Simulation summary

CrPd4Au (C2/m, no. 12), recoil-free γ-ray resonance absorption by gold-197 by r2SCAN -> Mössbauer quadrupole splitting of gold 0.80 mm/s, Vzz(Au) 7.32 ×10²¹ V/m², Au quadrupolar asymmetry parameter ηQ 0.40
AgAu2Te4 (I41/a, no. 88), recoil-free γ-ray resonance absorption by gold-197 by r2SCAN+rVV10 -> Mössbauer quadrupole splitting of gold 3.29 mm/s, Vzz(Au) 31.0 ×10²¹ V/m², Au quadrupolar asymmetry parameter ηQ 0.06
RbAu(SO4)2 (P-1, no. 2), recoil-free γ-ray resonance absorption by gold-197 by r2SCAN -> Mössbauer quadrupole splitting of gold 0.84 mm/s, Vzz(Au) 7.70 ×10²¹ V/m², Au quadrupolar asymmetry parameter ηQ 0.38
Sr2Au2Ge3 (Cmcm, no. 63), recoil-free γ-ray resonance absorption by gold-197 by r2SCAN -> Mössbauer quadrupole splitting of gold 1.51 mm/s, Vzz(Au) 13.0 ×10²¹ V/m², Au quadrupolar asymmetry parameter ηQ 0.77
La6Au2C (P21/c, no. 14), recoil-free γ-ray resonance absorption by gold-197 by r2SCAN -> Mössbauer quadrupole splitting of gold 2.06 mm/s, Vzz(Au) 19.1 ×10²¹ V/m², Au quadrupolar asymmetry parameter ηQ 0.32
TaNi2Ir (P4/mmm, no. 123), recoil-free γ-ray resonance absorption by iridium-193 by r2SCAN -> Mössbauer quadrupole splitting of iridium -1.75 mm/s, Vzz(Ir) -11.3 ×10²¹ V/m², Ir quadrupolar asymmetry parameter ηQ 0.00
AuTeCl (P21/c, no. 14), recoil-free γ-ray resonance absorption by gold-197 by r2SCAN+rVV10 -> Mössbauer quadrupole splitting of gold 2.02 mm/s, Vzz(Au) 18.9 ×10²¹ V/m², Au quadrupolar asymmetry parameter ηQ 0.15
La3Au3Bi4 (I-43d, no. 220), recoil-free γ-ray resonance absorption by gold-197 by r2SCAN+rVV10 -> Mössbauer quadrupole splitting of gold -0.30 mm/s, Vzz(Au) -2.87 ×10²¹ V/m², Au quadrupolar asymmetry parameter ηQ 0.00
SrAu2Zn (Pnma, no. 62), recoil-free γ-ray resonance absorption by gold-197 by r2SCAN -> Mössbauer quadrupole splitting of gold -2.51 mm/s, Vzz(Au) -21.5 ×10²¹ V/m², Au quadrupolar asymmetry parameter ηQ 0.80
NaAuBr4 (P21/c), 197Au Mössbauer spectrum by r2SCAN+rVV10 -> Mössbauer quadrupole splitting of gold -0.09 mm/s, Vzz(Au) -0.75 ×10²¹ V/m², Au quadrupolar asymmetry parameter ηQ 0.85
Pd3AuB (Amm2, no. 38), recoil-free γ-ray resonance absorption by gold-197 by r2SCAN -> Mössbauer quadrupole splitting of gold 0.59 mm/s, Vzz(Au) 5.28 ×10²¹ V/m², Au quadrupolar asymmetry parameter ηQ 0.60
PdPtAgAu (R3m, no. 160), recoil-free γ-ray resonance absorption by gold-197 by r2SCAN -> Mössbauer quadrupole splitting of gold 0.64 mm/s, Vzz(Au) 6.07 ×10²¹ V/m², Au quadrupolar asymmetry parameter ηQ 0.00
IrTeSe4 (C2/m, no. 12), recoil-free γ-ray resonance absorption by iridium-193 by r2SCAN+rVV10 -> Mössbauer quadrupole splitting of iridium 1.56 mm/s, Vzz(Ir) 9.16 ×10²¹ V/m², Ir quadrupolar asymmetry parameter ηQ 0.82
Sr2Au2Al (Fdd2), 197Au Mössbauer spectrum by r2SCAN -> Mössbauer quadrupole splitting of gold -2.78 mm/s, Vzz(Au) -25.7 ×10²¹ V/m², Au quadrupolar asymmetry parameter ηQ 0.35
Sr2IrO5 (Pnma, no. 62), recoil-free γ-ray resonance absorption by iridium-193 by r2SCAN -> Mössbauer quadrupole splitting of iridium -2.54 mm/s, Vzz(Ir) -16.4 ×10²¹ V/m², Ir quadrupolar asymmetry parameter ηQ 0.15
Ag5Au2Ga2 (C2/m, no. 12), recoil-free γ-ray resonance absorption by gold-197 by r2SCAN -> Mössbauer quadrupole splitting of gold 0.75 mm/s, Vzz(Au) 6.36 ×10²¹ V/m², Au quadrupolar asymmetry parameter ηQ 0.85
Ca2AuIn7 (P-4m2, no. 115), recoil-free γ-ray resonance absorption by gold-197 by r2SCAN -> Mössbauer quadrupole splitting of gold -1.31 mm/s, Vzz(Au) -12.3 ×10²¹ V/m², Au quadrupolar asymmetry parameter ηQ 0.00
W2RhIr (Pmm2), 193Ir Mössbauer spectrum by r2SCAN -> Mössbauer quadrupole splitting of iridium -0.93 mm/s, Vzz(Ir) -6.00 ×10²¹ V/m², Ir quadrupolar asymmetry parameter ηQ 0.24
MgPt5Au2 (I4/mmm, no. 139), recoil-free γ-ray resonance absorption by gold-197 by r2SCAN -> Mössbauer quadrupole splitting of gold -0.04 mm/s, Vzz(Au) -0.42 ×10²¹ V/m², Au quadrupolar asymmetry parameter ηQ 0.00
Sr3TiIrO7 (I4mm, no. 107), recoil-free γ-ray resonance absorption by iridium-193 by r2SCAN -> Mössbauer quadrupole splitting of iridium -1.60 mm/s, Vzz(Ir) -10.4 ×10²¹ V/m², Ir quadrupolar asymmetry parameter ηQ 0.00
Y2CoIr3 (R-3m, no. 166), recoil-free γ-ray resonance absorption by iridium-193 by r2SCAN -> Mössbauer quadrupole splitting of iridium -3.94 mm/s, Vzz(Ir) -23.6 ×10²¹ V/m²
Y2HfIr2In3 (Amm2), 193Ir Mössbauer spectrum by r2SCAN -> Mössbauer quadrupole splitting of iridium 4.20 mm/s, Vzz(Ir) 25.5 ×10²¹ V/m², Ir quadrupolar asymmetry parameter ηQ 0.65
Ni3AuGa2 (P4/mmm), 197Au Mössbauer spectrum by r2SCAN -> Mössbauer quadrupole splitting of gold 0.19 mm/s, Vzz(Au) 1.79 ×10²¹ V/m², Au quadrupolar asymmetry parameter ηQ 0.00
EuAuIn4 (Cmcm), 197Au Mössbauer spectrum by r2SCAN -> Mössbauer quadrupole splitting of gold 0.36 mm/s, Vzz(Au) 3.41 ×10²¹ V/m², Au quadrupolar asymmetry parameter ηQ 0.16